Simulation summary

CaSb₇Te₆ [R3m] (pair in the far arrangement) was studied in PBEsol+D3(BJ), where its calculated gap between filled and empty levels equals 0.000 eV.
An Al-for-Sn substitution (AlSn) (next to 6 Se) in Sn₂Ge₂S₃Se₅ [P3m1] (1 of 6 replaced) was studied in rev-vdW-DF2, where its calculated gap between filled and empty levels equals 0.000 eV.
A vanadium-for-Si substitution in SiGeO₄ [Cmmm] (1 of 4 replaced) was studied in DFT-HSE06, where its calculated gap between filled and empty levels equals 3.075 eV, its net spin moment of the cell equals 1 μB and its largest spin moment on one atom equals 0.999 μB.
SnGe14Si [P3m1] was studied in DFT-PBEsol, where its calculated gap between filled and empty levels equals 0.000 eV.
A neutral Cu vacancy in MgPdCuO4 [Imma] (28-atom cell) was studied in vdW-DF (remark: doubtful: the moment doesn't fit the electron count, so bands are partly filled on this k-mesh), where its calculated gap between filled and empty levels equals 0.000 eV.
Within DFT-HSE06, a Ti-for-Y substitution (TiY) in 3R-CuYO₂ (1 of 7 replaced) is found to have a calculated gap between filled and empty levels of 2.376 eV, a net spin moment of the cell of 1 μB and a largest spin moment on one atom of 0.880 μB.
Within DFT-r2SCAN, Ga₄N₂PAs [Amm2] is found to have a calculated gap between filled and empty levels of 0.000 eV.
Within MS1, a P-for-N substitution (PN) (next to 6 Y) in ScYN₂ [P-3m1] (1 of 24 replaced) is found to have a calculated gap between filled and empty levels of 0.166 eV.
Ga substituting for Ge in clinopyroxene CaZnGe2O6 [C2/c] (1 in 8) was studied in DD-RSH-CAM, where its calculated gap between filled and empty levels equals 3.502 eV, its net spin moment of the cell equals 1 μB and its largest spin moment on one atom equals 0.803 μB.
Neutral antisite As on the In sublattice (AsIn) (site 1 of 4) in Al₂In₂AsSb₃ [Cm] (periodic cell with 48 atoms) was studied in SCAN+rVV10, where its calculated gap between filled and empty levels equals 0.034 eV.
Within HSE06+D3(BJ), a Te-for-I substitution (TeI) in ZrI₃ (zirconium(III) iodide) [P6₃/mcm] (5.56% Te doping) is found to have a calculated gap between filled and empty levels of 0.000 eV.
GeSi₅C₅Sn [P2] was studied in BEEF-vdW, where its calculated gap between filled and empty levels equals 0.189 eV.